Simulation summary

Calculations on the gas-phase abstraction Co(tmeda)Cl$_{2}$ + NH$_{2}$ → Co(CH$_{3}$N(CH$_{3}$)CH$_{2}$CHN(CH$_{3}$)CH$_{3}$)Cl$_{2}$ + NH$_{3}$ (tmeda: tetramethylethylenediamine) with PW6B95-D3(BJ)//ωB97X-D3(BJ) (remark: the same calculation in ωB97M-V missed its lab check on transition metals' reaction enthalpies; spin-contaminated) yield an enthalpy change from reactants to products at 298 K of -71.6 kJ mol⁻¹.
With PBEsol ΔSCF on r²SCAN+rVV10 geometries, we obtain for a C atom (in C6H5CoO; bonded to H, 2 C and Co; one of 5 alike) of the adsorbed product of the step CoCp(CO)2 → Co(C5H5)(CO)* + CO* on bare Ni(111) (coverage 1.20 per nm²) (remark: not checked against measurements; the product may have lower forms) a core-level C 1s binding-energy shift (relative to C bonded to H, 2 C and Co in gaseous CoCp(CO)2, after adding the adsorbate-free surface's work function) of -1.58 eV.
With BEEF-vdW on rev-vdW-DF2 geometries, we obtain for an ordered monolayer of the alcohol C10H5F17O (R-OH → RO* + ½ H2, R = 1H,1H,2H,2H-perfluorodecyl) on clean tantalum (110) surface (molecular coverage 3.72 nm⁻², 2 per periodic cell) (remark: this kind of calculation missed its lab check; such changes were mostly too negative) a WF shift vs. uncoated substrate of -0.04 eV.
With LAK on r²SCAN geometries, we obtain for an O atom (bonded to 2 Ga and 1 Zn at 1.82 to 2.01 Å) in amorphous Ga-Zn mixed oxide with a molar Ga-to-Zn ratio of 2:1 (non-defective cell, melt-quench realization 4) (remark: such values missed their lab check; a learned potential made the glass) a ¹⁷O C_Q of 4.88 MHz.